DFT results

- Cu3AgO2 (space group R-3m): DFT (PBEsol) (remark: doubtful: the cell and its end members may not have kept one structure) ΔH_mix relative to Cu2O (Pn-3m) and Ag2O (Pn-3m) -27.30 meV/atom